First-principles data

Formula & Case & Method & Remark & E$_{seg}$ relative to a substitutional site in bulk Rh (negative if bound) [eV] \\
\hline
manganese at the coincidence-lattice interface between Rh(111) and the N-terminated (000$\bar{1}$) face of wurtzite-structure AlN & substituting at the Rh site of greatest compression, areal density one solute per 0.75 nm², 4:3 cell matching, rotation angle 30°, AlN in-plane strains of -0.1% and -0.1% & DFT (r2SCAN) & not checked against measurements; an idealized interface, with no sites tried inside the AlN & -0.30 \\
Zr at the Σ5 (310)[001] symmetric tilt grain boundary in fcc Rh & substituting for Rh 2.3 Å from the boundary plane, one solute atom per 0.91 nm² & DFT (r2SCAN) & this method missed its lab check & -0.32 \\